Computed values

Task: estimate the r2SCAN+U result for Mn2MoCl6 (Pnnm, No. 58).
Answer: largest atomic magnetic moment 4.45 Bohr magnetons, μ_0M_s 0.32 T and energy change from FM to the most stable non-FM ordering -27 meV per magnetic atom

Task: estimate the HSE06 result for NaAgCu2Se2 (P4/nmm, No. 129).
Answer: calculated smallest direct gap 0.16 eV

Q: What does r2SCAN+U give for LiIrF4 (P2_12_12, No. 18)?
A: The calculated smallest direct gap is 1.99 eV.

Q: What does r2SCAN+rVV10 give for Mn3Br2Cl5 (P-1, No. 2)?
A: The volumetric mass density is 3.49 g/cm3, the decomposition energy ΔE_d (compound minus competing phases) is 19 meV per atom and the E_coh per atom is 3.41 eV atom⁻¹.

Task: estimate the PBE result for LiSc2Al3 (P6_3/mmc, No. 194).
Answer: volumetric mass density 2.71 g/cm3, decomposition energy ΔE_d (compound minus competing phases) 16 meV per atom, E_coh per atom 3.73 eV atom⁻¹ and total density of states (TDOS) at E_F 0.62 per eV per atom

Task: estimate the PBE result for EuCN2 (R-3m, No. 166).
Answer: net spin moment 1.75 μ_B/atom

Task: estimate the r²SCAN result for Li2Ti3Ag5 (P4/nmm).
Answer: volumetric mass density 6.72 g/cm3, decomposition energy ΔE_d (compound minus competing phases) 33 meV per atom, E_coh per atom 3.22 eV atom⁻¹ and total density of states (TDOS) at E_F 0.34 per eV per atom

Task: estimate the r²SCAN result for GdU2O5F (Imm2, No. 44).
Answer: net spin moment 0.33 μ_B/atom

Task: estimate the r2SCANh result for LiYSe2 (R-3m, No. 166).
Answer: average volume per atom 23.1 Å3/atom

Q: What does an optimally tuned hybrid with spin-orbit coupling give for HgZn2Cl6 (C2/m, No. 12)?
A: The calculated VBM–CBM gap is 5.81 eV.

Q: What does HISS give for β-NaFeO2-type ZnGeN2?
A: The calculated bandgap energy E_g from HISS is 4.07 eV and the calculated excess of the smallest direct bandgap over the fundamental bandgap at the HISS level is 0.00 eV.
As measured, it has a band gap of 3.2 eV.

Q: What does r2SCAN+U give for Ca2CrRuO6 (R-3)?
A: The average volume per atom is 11.1 Å3/atom.

Q: What does r²SCAN give for LiCaSb (F-43m, No. 216)?
A: The volumetric mass density is 3.13 g/cm3, the decomposition energy ΔE_d (compound minus competing phases) is 114 meV per atom and the E_coh per atom is 3.07 eV atom⁻¹.

Task: estimate the r2SCAN+rVV10 result for KBiPtHfO6 (R3, No. 146).
Answer: average volume per atom 13.1 Å3/atom

Task: estimate the r²SCAN result for YCuZnAs2 (P3m1, No. 156).
Answer: enthalpy of formation -0.81 eV atom⁻¹

Task: estimate the HSE06 result for BaMgBeF6 (F-43m, No. 216).
Answer: calculated smallest direct gap 9.94 eV